Calculated properties

According to HSE12s, Ga$_{5}$AlAgSr [P4mm, no. 99] has a calculated electronic band gap of 0.00 eV. According to hybrid DFT (HSE06), a VNaF$_{4}$(001) slab [P2$_{1}$/c, no. 14] (11.0 Å film) has a calculated electronic band gap of 2.99 eV. At the r2SCAN+SOC level, Co2PdNi6 [C2/m] shows a calculated electronic band gap of 0.00 eV. According to hybrid DFT (HSE06), Sr2BiF2 [I4/mmm] has a calculated electronic band gap of 0.00 eV. At the hybrid DFT (HSE06) level, an Al$_{2}$MoWN$_{4}$(11-20) slab [P3m1, no. 156] (6.0 Å film) shows a calculated electronic band gap of 1.06 eV. At the DFT (r2SCAN) level, Nb6Co2BiSb [Pm] shows a calculated electronic band gap of 0.00 eV. At the rVV10 level, an atomically thin sheet of Mo$_{2}$WS$_{4}$Te$_{2}$ [Cm, no. 8] (2 layers) shows a calculated electronic band gap of 1.01 eV. According to hybrid DFT (HSE06), a CaCsSbBr$_{6}$(11-20) slab [P312, no. 149] (3.7 Å film) has a calculated electronic band gap of 2.99 eV. According to hybrid DFT (HSE06), CuAgLa$_{2}$ [Pmc2$_{1}$, no. 26] has a calculated electronic band gap of 0.00 eV. At the vdW-DF3-opt2 level, BiSbGeO$_{5}$ [Cm, no. 8] shows a calculated electronic band gap of 2.33 eV. According to hybrid DFT (HSE06), a Ni$_{5}$Sc$_{4}$Ca(110) slab [P4/mmm, no. 123] (4.5 Å film) has a calculated electronic band gap of 0.00 eV. At the hybrid DFT (HSE06) level, Au$_{3}$In [Fm-3m, no. 225] shows a calculated electronic band gap of 0.00 eV.